Relaxed structures from a DFT study of these cases:
- HfCl4 adsorbed on a full inhibitor layer of 1-hexyne (bound by BuCCH + OH* → C6H9* + H2O; 5.0 per nm²) on amorphous HfO2 with 6.7 OH per nm²
- the reaction O-H* + HfCl4 → O-HfCl3* + HCl at a full inhibitor layer of 1-hexyne (bound by BuCCH + OH* → C6H9* + H2O; 5.0 per nm²) on amorphous HfO2 with 6.7 OH per nm²
- the reaction HfCl4 → HfCl3* + Cl* at a full inhibitor layer of 1-hexyne (bound by BuCCH + OH* → C6H9* + H2O; 5.0 per nm²) on amorphous HfO2 with 6.7 OH per nm²
- HfCl4 adsorbed on a full inhibitor layer of 1-hexyne (bound by BuCCH + OH* → C6H9* + H2O; 5.0 per nm²), less one molecule per cell, on amorphous HfO2 with 6.7 OH per nm²
- the reaction O-H* + HfCl4 → O-HfCl3* + HCl at a full inhibitor layer of 1-hexyne (bound by BuCCH + OH* → C6H9* + H2O; 5.0 per nm²), less one molecule per cell, on amorphous HfO2 with 6.7 OH per nm²
- the reaction HfCl4 → HfCl3* + Cl* at a full inhibitor layer of 1-hexyne (bound by BuCCH + OH* → C6H9* + H2O; 5.0 per nm²), less one molecule per cell, on amorphous HfO2 with 6.7 OH per nm²

They can include metastable forms and reference structures, such as a clean host or a free molecule. Learned potentials proposed many of the starting structures, and made any amorphous part.

A slab (C30H54Hf28O58), relaxed in r2SCAN+rVV10 with the first 49 atoms held:
170
Lattice="11.0452 0 0 -0.3012 10.8186 0 0 0 32.5" pbc="T T F"
H 3.936 6.808 6
O 4.147 7.473 6.655
H 0.503 1.544 7.021
H 2.618 3.776 7.005
O 1.034 0.885 7.479
O 1.971 3.436 7.627
H 6.892 8.544 7.691
O 1.544 9.102 7.869
O 9.528 8.735 8.066
Hf 3.057 7.979 8.209
H 4.377 10.627 8.22
O 2.018 6.307 8.3
O 4.565 9.685 8.312
O 6.901 8.257 8.61
Hf -0.088 9.996 8.559
O 10.165 4.413 8.75
Hf 2.333 1.742 8.914
O 4.261 1.958 8.916
Hf 1.026 4.792 8.981
H 6.879 6.044 8.958
O 9.872 0.572 9.287
O 6.962 5.309 9.578
O 7.571 2.533 9.751
Hf 8.725 8.243 9.782
O 1.72 0.124 9.932
Hf 5.617 9.168 10.042
O 1.548 3.061 10.13
Hf 8.717 4.309 10.109
O 3.958 7.954 10.117
Hf 5.618 2.347 10.356
O 9.403 6.454 10.389
O 10.53 9.066 10.431
O 5.564 0.263 10.567
Hf 8.797 1.012 10.78
O 7.66 9.826 10.836
O 0.983 5.385 10.872
O 5.046 4.194 10.951
O 6.887 7.56 10.973
O 9.74 2.813 11.216
Hf 6.206 5.764 11.69
O 1.466 8.172 11.661
Hf 0.733 10.249 11.7
Hf -0.152 6.857 11.828
Hf 0.517 3.438 11.92
O 7.726 4.499 11.956
O 4.279 2.079 12.061
O 6.846 1.814 12.203
Hf 3.387 7.977 12.179
O 5.192 9.052 12.168
O 9.98 0.178 12.252
O 1.007 1.497 12.347
O 4.183 6.123 12.36
O 2.802 10.185 12.544
Hf 5.14 0.291 12.639
O 10.287 5.031 12.6
Hf 7.379 8.71 12.743
Hf 4.053 3.944 12.822
O 9.397 8.104 12.779
O 2.082 4.033 13.166
O 6.752 6.899 13.47
O 6.682 10.471 13.496
Hf 7.483 3.165 13.58
O 5.804 4.332 13.632
O 0.441 9.909 13.723
O 0.37 6.874 13.906
Hf 10.8 1.071 13.984
O 8.867 1.753 14.233
O -0.032 3.155 14.228
O 2.977 8.101 14.233
O 4.44 0.103 14.566
Hf 10.239 5.151 14.587
Hf 10.14 8.613 14.742
O 3.881 2.799 14.84
O 8.282 4.719 14.829
O 7.935 8.775 14.837
Hf 2.239 10.078 14.764
O 6.55 1.933 15.032
Hf 7.915 0.172 15.137
O 1.595 1.215 15.063
Hf 1.899 3.358 15.127
H 5.726 4.953 15.057
O 3.196 5.21 15.272
Hf 7.458 6.69 15.353
Hf 1.88 6.839 15.382
O 9.625 10.544 15.389
O 9.473 6.843 15.606
O 0.758 5.053 15.824
O 5.837 5.453 15.939
O 0.922 8.611 15.855
Hf 4.898 1.492 15.959
O 6.551 0.054 16.685
H 9.755 2.264 16.674
C 3.064 10.488 16.927
Hf 4.154 5.03 17.053
O 3.017 6.84 17.14
H 6.106 9.987 17.065
H 0.401 0.988 17.272
H 8.406 3.217 17.26
C 6.88 7.709 17.269
C 2.548 3.394 17.442
C 9.137 2.462 17.553
C 1.793 2.467 17.74
C 5.359 3.012 17.673
H 8.582 1.547 17.794
H 3.019 7.361 17.947
C 3.562 10.715 18.029
C 0.912 1.389 18.153
C 6.781 8.166 18.401
H 1.524 0.561 18.512
H 10.565 3.794 18.463
C 9.993 2.899 18.735
C 5.925 3.391 18.698
H 8.221 4.816 18.752
C 10.946 1.818 19.217
C 4.206 5.686 19.213
H 5.442 0.375 19.305
H 6.928 5.857 19.279
C 4.383 0.098 19.375
H 10.377 0.928 19.506
H 7.321 10.662 19.485
H 3.558 2.074 19.645
H 9.354 3.183 19.573
C 7.562 5.03 19.596
H 10.256 5.897 19.811
C 6.705 8.61 19.779
C 6.667 3.815 19.866
H 9.13 7.239 19.865
H 8.634 9.572 19.88
H 4.045 9.954 19.898
H 5.666 8.838 20.03
H 0.436 2.164 20.107
C 7.593 9.812 20.122
C 3.651 1.149 20.217
H 7.278 2.963 20.193
H 2.636 0.8 20.438
C 3.995 5.986 20.383
C 9.513 6.393 20.44
H 6.975 7.77 20.431
H 5.968 4.044 20.678
C 8.392 5.427 20.81
H 5.411 1.736 21.287
H 8.823 4.534 21.279
H 10.024 6.781 21.323
H 8.416 1.43 21.371
C 4.386 1.428 21.519
H 2.937 8.251 21.528
H 7.735 5.873 21.568
C 7.466 10.191 21.591
H 3.605 3.425 21.746
H 9.702 0.323 21.835
C 3.734 6.262 21.787
H 6.417 10.42 21.81
C 8.644 0.553 21.982
H 4.639 8.214 21.966
H 4.468 0.506 22.103
H 2.782 5.79 22.065
C 3.67 7.746 22.167
H 7.723 9.32 22.207
C 3.696 2.51 22.336
H 4.497 5.773 22.408
H 2.687 2.201 22.622
H 8.504 0.831 23.029
H 4.245 2.743 23.25
H 2.595 9.98 23.455
C 3.301 7.936 23.633
H 2.317 7.49 23.815
H 4.283 9.843 23.944
C 3.292 9.396 24.061
H 4.008 7.376 24.255
H 2.999 9.508 25.106

A slab (C30H54Hf28O58), relaxed in r2SCAN+rVV10 with the first 49 atoms held:
170
Lattice="11.0452 0 0 -0.3012 10.8186 0 0 0 32.5" pbc="T T F"
H 3.936 6.808 6
O 4.147 7.473 6.655
H 0.503 1.544 7.021
H 2.618 3.776 7.005
O 1.034 0.885 7.479
O 1.971 3.436 7.627
H 6.892 8.544 7.691
O 1.544 9.102 7.869
O 9.528 8.735 8.066
Hf 3.057 7.979 8.209
H 4.377 10.627 8.22
O 2.018 6.307 8.3
O 4.565 9.685 8.312
O 6.901 8.257 8.61
Hf -0.088 9.996 8.559
O 10.165 4.413 8.75
Hf 2.333 1.742 8.914
O 4.261 1.958 8.916
Hf 1.026 4.792 8.981
H 6.879 6.044 8.958
O 9.872 0.572 9.287
O 6.962 5.309 9.578
O 7.571 2.533 9.751
Hf 8.725 8.243 9.782
O 1.72 0.124 9.932
Hf 5.617 9.168 10.042
O 1.548 3.061 10.13
Hf 8.717 4.309 10.109
O 3.958 7.954 10.117
Hf 5.618 2.347 10.356
O 9.403 6.454 10.389
O 10.53 9.066 10.431
O 5.564 0.263 10.567
Hf 8.797 1.012 10.78
O 7.66 9.826 10.836
O 0.983 5.385 10.872
O 5.046 4.194 10.951
O 6.887 7.56 10.973
O 9.74 2.813 11.216
Hf 6.206 5.764 11.69
O 1.466 8.172 11.661
Hf 0.733 10.249 11.7
Hf -0.152 6.857 11.828
Hf 0.517 3.438 11.92
O 7.726 4.499 11.956
O 4.279 2.079 12.061
O 6.846 1.814 12.203
Hf 3.387 7.977 12.179
O 5.192 9.052 12.168
O 9.954 0.185 12.272
O 0.993 1.492 12.346
O 4.182 6.123 12.359
O 2.792 10.186 12.545
Hf 5.153 0.297 12.642
O 10.283 5.033 12.591
Hf 7.384 8.704 12.737
Hf 4.05 3.946 12.821
O 9.402 8.104 12.781
O 2.081 4.024 13.161
O 6.761 6.895 13.465
O 6.694 10.467 13.484
Hf 7.472 3.158 13.592
O 5.8 4.33 13.636
O 0.434 9.912 13.722
O 0.381 6.87 13.903
Hf 10.785 1.074 13.996
O -0.039 3.157 14.213
O 2.983 8.101 14.238
O 8.857 1.764 14.303
O 4.445 0.066 14.557
Hf 10.24 5.152 14.574
Hf 10.147 8.614 14.742
O 3.869 2.778 14.844
O 8.284 4.719 14.827
O 7.933 8.771 14.835
Hf 2.234 10.077 14.755
O 6.502 1.887 14.986
H 5.728 5.003 15.006
Hf 7.898 0.154 15.141
O 1.576 1.223 15.06
Hf 1.895 3.351 15.119
O 3.208 5.208 15.245
Hf 7.475 6.699 15.356
Hf 1.89 6.827 15.384
O 9.617 10.537 15.401
O 9.491 6.842 15.602
O 0.764 5.044 15.803
O 0.933 8.615 15.85
O 5.835 5.502 15.893
Hf 4.866 1.457 15.96
O 6.545 0.058 16.705
C 3.009 10.556 16.93
Hf 4.197 5.001 17.024
H 6.133 10.006 17.125
O 2.956 6.753 17.183
C 6.996 7.713 17.306
H 0.752 0.803 17.442
C 2.558 3.426 17.461
C 5.426 3.034 17.578
C 1.672 2.623 17.748
H 8.778 4.029 17.725
H 10.69 2.112 17.856
H 2.982 7.252 18.003
H 10.475 9.789 18.045
C 0.629 1.677 18.089
H 0.084 5.213 18.069
C 3.332 10.415 18.107
C 6.281 3.348 18.403
H 8.042 5.497 18.36
C 7.022 8.224 18.42
C 8.459 4.526 18.65
H 10.268 6.612 18.698
C 10.703 5.647 18.975
C 4.486 5.75 19.121
C 10.623 9.683 19.121
C 7.346 3.697 19.311
H 0.603 9.33 19.267
H 9.949 8.897 19.466
C 3.678 10.215 19.501
H 5.805 0.537 19.572
H 9.676 0.551 19.632
C 0.664 1.253 19.563
C 9.646 4.731 19.579
H 4.199 9.253 19.604
H 7.763 2.762 19.712
H 0.481 5.826 19.671
H 1.669 0.885 19.789
H 4.366 1.491 19.839
H 10.09 3.757 19.82
C 7.102 8.696 19.792
C 10.679 0.171 19.87
H 7.733 9.592 19.853
C 4.834 0.531 20.079
H 6.111 9.002 20.143
H 2.756 10.123 20.09
H 0.502 2.128 20.197
H 6.927 4.246 20.164
C 4.335 6.252 20.229
H 8.616 7.278 20.377
H 9.286 5.14 20.531
H 6.97 6.752 20.684
C 7.64 7.617 20.738
H 2.235 7.765 20.751
H 10.383 10.804 20.95
C 4.05 6.884 21.507
C 5.018 0.409 21.584
C 2.56 7.228 21.65
H 4.642 7.805 21.606
H 6.963 1.352 21.718
H 1.985 6.298 21.669
H 5.101 10.23 21.833
H 5.608 2.473 21.87
H 4.039 0.487 22.07
C 5.959 1.472 22.134
H 0.421 8.916 22.083
C 7.765 8.102 22.175
H 8.528 8.888 22.23
H 4.36 6.24 22.34
H 6.824 8.57 22.489
H 9.028 6.462 22.818
H 2.831 8.993 22.842
C 2.248 8.066 22.88
C 0.763 8.393 22.981
H 7.314 6.222 23.149
C 8.112 6.969 23.131
H 0.169 7.481 23.071
H 6.041 1.416 23.221
H 2.577 7.535 23.781
H 0.541 9.024 23.844
H 8.259 7.327 24.152

A slab (C30H54Hf28O58), relaxed in r2SCAN+rVV10 with the first 49 atoms held:
170
Lattice="11.0452 0 0 -0.3012 10.8186 0 0 0 32.5" pbc="T T F"
H 3.936 6.808 6
O 4.147 7.473 6.655
H 0.503 1.544 7.021
H 2.618 3.776 7.005
O 1.034 0.885 7.479
O 1.971 3.436 7.627
H 6.892 8.544 7.691
O 1.544 9.102 7.869
O 9.528 8.735 8.066
Hf 3.057 7.979 8.209
H 4.377 10.627 8.22
O 2.018 6.307 8.3
O 4.565 9.685 8.312
O 6.901 8.257 8.61
Hf -0.088 9.996 8.559
O 10.165 4.413 8.75
Hf 2.333 1.742 8.914
O 4.261 1.958 8.916
Hf 1.026 4.792 8.981
H 6.879 6.044 8.958
O 9.872 0.572 9.287
O 6.962 5.309 9.578
O 7.571 2.533 9.751
Hf 8.725 8.243 9.782
O 1.72 0.124 9.932
Hf 5.617 9.168 10.042
O 1.548 3.061 10.13
Hf 8.717 4.309 10.109
O 3.958 7.954 10.117
Hf 5.618 2.347 10.356
O 9.403 6.454 10.389
O 10.53 9.066 10.431
O 5.564 0.263 10.567
Hf 8.797 1.012 10.78
O 7.66 9.826 10.836
O 0.983 5.385 10.872
O 5.046 4.194 10.951
O 6.887 7.56 10.973
O 9.74 2.813 11.216
Hf 6.206 5.764 11.69
O 1.466 8.172 11.661
Hf 0.733 10.249 11.7
Hf -0.152 6.857 11.828
Hf 0.517 3.438 11.92
O 7.726 4.499 11.956
O 4.279 2.079 12.061
O 6.846 1.814 12.203
Hf 3.387 7.977 12.179
O 5.192 9.052 12.168
O 9.955 0.185 12.271
O 0.993 1.492 12.346
O 4.182 6.122 12.359
O 2.793 10.187 12.545
Hf 5.15 0.296 12.642
O 10.283 5.033 12.592
Hf 7.383 8.705 12.738
Hf 4.05 3.946 12.819
O 9.401 8.103 12.781
O 2.082 4.024 13.162
O 6.76 6.895 13.466
O 6.692 10.467 13.485
Hf 7.472 3.158 13.591
O 5.8 4.329 13.636
O 0.434 9.912 13.722
O 0.379 6.872 13.903
Hf 10.786 1.074 13.994
O -0.038 3.157 14.216
O 2.983 8.101 14.237
O 8.857 1.764 14.3
O 4.444 0.068 14.56
Hf 10.239 5.152 14.575
Hf 10.145 8.613 14.741
O 3.87 2.78 14.848
O 8.283 4.719 14.827
O 7.933 8.771 14.835
Hf 2.233 10.08 14.758
O 6.505 1.888 14.99
H 5.727 4.998 15.008
Hf 7.898 0.154 15.141
O 1.58 1.221 15.057
Hf 1.896 3.354 15.121
O 3.206 5.205 15.251
Hf 7.473 6.697 15.355
Hf 1.89 6.83 15.383
O 9.618 10.537 15.399
O 9.49 6.842 15.602
O 0.764 5.046 15.803
O 0.933 8.616 15.85
O 5.833 5.499 15.895
Hf 4.867 1.459 15.962
O 6.541 0.052 16.701
C 3.006 10.563 16.94
Hf 4.195 5.003 17.029
H 6.128 9.999 17.12
O 2.963 6.762 17.178
C 6.986 7.709 17.304
H 0.717 0.832 17.373
C 2.556 3.43 17.469
C 5.428 3.034 17.585
C 1.661 2.629 17.735
H 8.773 4.016 17.745
H 10.671 2.155 17.777
H 10.617 9.774 17.93
C 0.593 1.696 18.034
H 2.988 7.268 17.994
H 0.078 5.187 18.076
C 3.318 10.436 18.121
C 6.278 3.345 18.416
H 8.042 5.492 18.366
C 6.994 8.203 18.425
C 8.453 4.521 18.665
H 10.28 6.598 18.703
C 10.705 5.629 18.982
C 10.564 9.661 19.014
C 4.469 5.754 19.129
H 9.807 8.904 19.223
C 7.336 3.703 19.329
H 0.485 9.265 19.34
H 9.575 0.536 19.375
H 5.858 0.432 19.541
C 0.56 1.235 19.496
C 3.658 10.234 19.518
C 9.641 4.727 19.594
H 4.111 9.239 19.628
C 10.547 0.157 19.719
H 7.748 2.775 19.749
H 0.488 5.802 19.672
H 1.548 0.849 19.76
H 10.077 3.753 19.844
C 7.048 8.65 19.806
H 4.495 1.476 19.865
H 7.629 9.579 19.89
C 4.905 0.485 20.079
H 0.376 2.096 20.145
H 2.738 10.215 20.117
H 6.908 4.264 20.169
C 4.294 6.239 20.242
H 6.04 8.89 20.158
H 8.629 7.293 20.359
H 9.283 5.147 20.542
H 7.008 6.691 20.666
C 7.641 7.582 20.731
H 2.229 7.798 20.683
H 10.141 10.803 20.796
C 3.982 6.863 21.517
C 5.131 0.324 21.575
H 7.182 1.012 21.619
H 1.888 6.362 21.62
C 2.502 7.268 21.602
H 4.605 7.758 21.654
H 5.091 10.102 21.801
H 5.992 2.289 21.878
H 0.439 9.082 21.921
H 4.192 0.522 22.104
C 6.226 1.244 22.095
C 7.755 8.048 22.176
H 8.486 8.863 22.239
H 4.23 6.197 22.352
H 6.798 8.472 22.503
H 9.091 6.456 22.79
C 2.182 8.144 22.804
C 0.714 8.549 22.836
H 2.812 9.04 22.772
H 0.068 7.671 22.905
H 7.392 6.13 23.114
C 8.154 6.915 23.111
H 6.359 1.145 23.174
H 2.446 7.617 23.727
H 0.488 9.198 23.684
H 8.285 7.26 24.138

A slab (C30H54Hf28O58), relaxed in r2SCAN+rVV10 with the first 49 atoms held:
170
Lattice="11.0452 0 0 -0.3012 10.8186 0 0 0 32.5" pbc="T T F"
H 3.936 6.808 6
O 4.147 7.473 6.655
H 0.503 1.544 7.021
H 2.618 3.776 7.005
O 1.034 0.885 7.479
O 1.971 3.436 7.627
H 6.892 8.544 7.691
O 1.544 9.102 7.869
O 9.528 8.735 8.066
Hf 3.057 7.979 8.209
H 4.377 10.627 8.22
O 2.018 6.307 8.3
O 4.565 9.685 8.312
O 6.901 8.257 8.61
Hf -0.088 9.996 8.559
O 10.165 4.413 8.75
Hf 2.333 1.742 8.914
O 4.261 1.958 8.916
Hf 1.026 4.792 8.981
H 6.879 6.044 8.958
O 9.872 0.572 9.287
O 6.962 5.309 9.578
O 7.571 2.533 9.751
Hf 8.725 8.243 9.782
O 1.72 0.124 9.932
Hf 5.617 9.168 10.042
O 1.548 3.061 10.13
Hf 8.717 4.309 10.109
O 3.958 7.954 10.117
Hf 5.618 2.347 10.356
O 9.403 6.454 10.389
O 10.53 9.066 10.431
O 5.564 0.263 10.567
Hf 8.797 1.012 10.78
O 7.66 9.826 10.836
O 0.983 5.385 10.872
O 5.046 4.194 10.951
O 6.887 7.56 10.973
O 9.74 2.813 11.216
Hf 6.206 5.764 11.69
O 1.466 8.172 11.661
Hf 0.733 10.249 11.7
Hf -0.152 6.857 11.828
Hf 0.517 3.438 11.92
O 7.726 4.499 11.956
O 4.279 2.079 12.061
O 6.846 1.814 12.203
Hf 3.387 7.977 12.179
O 5.192 9.052 12.168
O 9.965 0.185 12.268
O 0.998 1.495 12.353
O 4.181 6.123 12.36
O 2.797 10.192 12.548
Hf 5.144 0.295 12.642
O 10.287 5.033 12.597
Hf 7.38 8.702 12.74
Hf 4.045 3.945 12.815
O 9.399 8.108 12.786
O 2.077 4.029 13.158
O 6.76 6.892 13.461
O 6.69 10.466 13.484
Hf 7.481 3.156 13.587
O 5.803 4.321 13.619
O 0.442 9.914 13.728
O 0.377 6.878 13.902
Hf 10.792 1.072 13.999
O -0.034 3.158 14.23
O 2.98 8.11 14.229
O 8.862 1.76 14.294
O 4.444 0.089 14.566
Hf 10.245 5.156 14.584
Hf 10.144 8.616 14.745
O 3.868 2.782 14.832
O 8.289 4.718 14.828
Hf 2.239 10.088 14.773
O 7.922 8.766 14.85
O 6.514 1.891 14.99
H 5.729 4.974 14.964
Hf 7.894 0.154 15.139
O 1.583 1.215 15.075
Hf 1.897 3.36 15.123
O 3.193 5.2 15.235
Hf 7.472 6.69 15.352
Hf 1.893 6.838 15.374
O 9.612 10.536 15.396
O 9.487 6.847 15.605
O 0.762 5.063 15.823
O 5.832 5.482 15.849
O 0.934 8.616 15.859
Hf 4.873 1.48 15.964
O 6.535 0.048 16.699
Hf 4.204 5.029 16.996
C 3.031 10.585 16.975
O 3.088 6.87 17.085
H 6.079 10 17.112
C 6.832 7.579 17.31
C 2.576 3.435 17.43
H 10.818 1.82 17.451
C 5.48 3.11 17.543
C 1.682 2.642 17.717
H 3.089 7.372 17.904
H 0.983 0.714 18.053
C 0.624 1.745 18.141
H -0.086 7.651 18.141
C 3.2 10.717 18.187
C 6.391 3.189 18.363
H 9.906 6.262 18.361
C 6.453 7.901 18.43
H 8.415 3.191 18.874
C 10.518 6.992 18.895
H 1.186 5.708 19.074
C 4.081 5.555 19.174
H 9.389 0.908 19.371
C 7.434 3.303 19.353
H 7.581 5.455 19.409
H 9.846 7.6 19.507
C 3.515 0.036 19.637
C 0.152 2.073 19.566
H 3.644 2.195 19.612
H 10.767 3.079 19.559
H -0.102 10.041 19.593
C 0.554 6.318 19.727
H 1.796 8.078 19.796
C 6.046 8.23 19.782
H 4.953 8.302 19.822
H 6.359 10.368 19.756
H 5.152 1.398 19.972
H 2.176 10.749 19.977
C 10.189 1.062 20.106
H 7.341 2.475 20.069
C 7.383 4.639 20.112
H 3.762 10.019 20.088
C 4.076 1.36 20.169
H 1.021 2.12 20.231
C 3.494 6.009 20.15
H 7.767 9.44 20.229
C 6.681 9.502 20.346
H 6.289 7.38 20.431
H 6.368 4.798 20.487
H 0.104 5.627 20.45
C 1.433 7.305 20.487
C 10.516 10.54 20.466
H 9.387 4.434 20.86
H 9.783 9.855 20.896
H 9.71 1.49 20.992
C 2.647 6.63 21.155
H 0.266 10.672 21.205
C 8.389 4.656 21.254
H 8.664 6.803 21.306
H 0.842 7.825 21.251
H 3.966 3.705 21.598
C 3.811 1.546 21.656
H 3.217 7.37 21.733
H 6.856 1.031 21.848
H 2.729 1.511 21.835
C 6.323 9.697 21.813
H 2.297 5.883 21.879
H 5.232 9.698 21.919
H 8.15 3.848 21.956
C 8.415 5.988 21.99
H 5.458 2.899 22.057
H 4.238 0.709 22.221
C 4.37 2.866 22.169
H 8.29 0.147 22.368
C 7.199 0.156 22.405
H 7.439 6.209 22.43
H 6.678 8.831 22.384
H 9.153 5.989 22.795
H 4.141 3.018 23.225
H 6.9 0.291 23.447

A slab (C30Cl4H54Hf29O58), relaxed in r2SCAN+rVV10 with the first 49 atoms held:
175
Lattice="11.0452 0 0 -0.3012 10.8186 0 0 0 32.5" pbc="T T F"
H 3.936 6.808 6
O 4.147 7.473 6.655
H 0.503 1.544 7.021
H 2.618 3.776 7.005
O 1.034 0.885 7.479
O 1.971 3.436 7.627
H 6.892 8.544 7.691
O 1.544 9.102 7.869
O 9.528 8.735 8.066
Hf 3.057 7.979 8.209
H 4.377 10.627 8.22
O 2.018 6.307 8.3
O 4.565 9.685 8.312
O 6.901 8.257 8.61
Hf -0.088 9.996 8.559
O 10.165 4.413 8.75
Hf 2.333 1.742 8.914
O 4.261 1.958 8.916
Hf 1.026 4.792 8.981
H 6.879 6.044 8.958
O 9.872 0.572 9.287
O 6.962 5.309 9.578
O 7.571 2.533 9.751
Hf 8.725 8.243 9.782
O 1.72 0.124 9.932
Hf 5.617 9.168 10.042
O 1.548 3.061 10.13
Hf 8.717 4.309 10.109
O 3.958 7.954 10.117
Hf 5.618 2.347 10.356
O 9.403 6.454 10.389
O 10.53 9.066 10.431
O 5.564 0.263 10.567
Hf 8.797 1.012 10.78
O 7.66 9.826 10.836
O 0.983 5.385 10.872
O 5.046 4.194 10.951
O 6.887 7.56 10.973
O 9.74 2.813 11.216
Hf 6.206 5.764 11.69
O 1.466 8.172 11.661
Hf 0.733 10.249 11.7
Hf -0.152 6.857 11.828
Hf 0.517 3.438 11.92
O 7.726 4.499 11.956
O 4.279 2.079 12.061
O 6.846 1.814 12.203
Hf 3.387 7.977 12.179
O 5.192 9.052 12.168
O 9.979 0.19 12.254
O 4.15 6.106 12.347
O 0.986 1.515 12.376
O 2.791 10.207 12.535
Hf 5.158 0.294 12.636
O 10.365 5.006 12.694
Hf 7.398 8.708 12.743
Hf 4.031 3.944 12.772
O 9.404 8.08 12.826
O 2.084 3.909 13.18
O 6.658 6.934 13.447
O 6.719 10.478 13.468
Hf 7.48 3.168 13.576
O 5.777 4.3 13.594
O 0.431 9.903 13.725
Hf 10.8 1.089 13.999
O 0.355 6.855 13.99
O 8.897 1.811 14.217
O 3.03 8.135 14.205
O 4.487 0.094 14.545
O 0.034 3.209 14.512
O 8.264 4.868 14.6
Hf 10.248 5.119 14.729
Hf 2.278 10.087 14.745
Hf 10.153 8.642 14.829
O 7.934 8.76 14.843
O 3.958 2.736 14.895
O 1.636 1.148 15.039
O 6.593 1.895 15.045
H 5.693 4.857 14.971
Hf 7.92 0.182 15.117
Hf 2.021 3.167 15.163
O 2.952 5.104 15.309
Hf 7.342 6.682 15.314
O 9.62 10.59 15.322
Hf 1.969 6.923 15.443
O 5.778 5.375 15.845
O 9.38 6.832 15.782
O 1.004 8.686 15.846
Hf 4.965 1.39 16.034
O 0.521 5.707 16.332
O 6.27 10.79 16.673
C 3.096 10.579 16.943
Hf 4.136 4.918 17.018
O 3.384 6.912 16.978
H 6.142 9.9 17.056
Cl 9.387 4.146 17.217
C 6.583 7.593 17.186
C 2.421 3.368 17.434
H 10.766 1.586 17.542
C 5.356 3.002 17.651
Hf 10.274 6.5 17.739
Cl 9.655 8.879 17.724
C 1.556 2.553 17.761
H 3.375 7.429 17.789
H 1.011 0.597 18.197
C 0.572 1.601 18.234
C 3.198 10.487 18.165
C 6.33 7.787 18.37
C 6.192 2.828 18.535
Cl 1.136 7.138 19.021
H 8.147 2.914 19.239
C 4.058 5.318 19.175
H 9.408 0.644 19.39
C 0.059 1.949 19.643
C 7.141 2.696 19.615
H 10.621 2.929 19.594
C 3.18 10.367 19.61
Cl 9.097 6.077 19.79
C 6.109 7.962 19.786
H 3.878 9.588 19.933
H 0.026 9.946 19.902
H 2.182 10.002 19.884
H 6.117 10.119 19.913
H 3.179 1.667 19.951
H 7.147 1.658 19.968
H 5.041 7.847 20.007
H 7.697 9.379 20.114
C 10.13 0.898 20.176
H 4.818 1.135 20.215
H 0.908 2.053 20.328
H 6.597 7.12 20.293
C 3.773 0.85 20.371
H 6.777 4.67 20.371
C 4.013 5.528 20.38
C 6.639 9.27 20.373
C 10.498 10.446 20.683
C 6.808 3.655 20.77
H 9.553 1.35 20.987
H 9.763 9.718 21.032
H 5.801 3.441 21.137
H 1.364 5.31 21.221
H 8.829 3.726 21.488
H 0.119 10.669 21.52
H 2.595 7.454 21.649
C 4.009 5.829 21.8
C 3.482 0.691 21.857
C 7.825 3.577 21.899
C 6.452 9.29 21.884
H 2.443 0.373 21.981
H 4.898 6.43 22.03
H 0.07 7.304 21.974
H 6.496 0.608 22.103
H 5.409 9.04 22.118
H 3.134 2.794 22.219
C 1.496 5.701 22.234
H 8.158 0.059 22.322
H 7.811 2.577 22.346
C 2.748 6.567 22.274
H 7.059 8.49 22.324
H 3.795 10.7 22.267
H 4.122 4.902 22.377
H 7.624 5.631 22.541
C 6.813 10.624 22.515
C 3.716 1.972 22.643
H 4.768 2.265 22.62
H 10.409 5.838 22.638
C 0.253 6.47 22.656
H 1.642 4.835 22.893
C 7.553 4.628 22.967
H 2.916 6.92 23.298
H 6.55 4.512 23.387
H 6.664 10.616 23.597
H 3.428 1.858 23.69
H 0.364 6.873 23.667
H 8.269 4.563 23.788
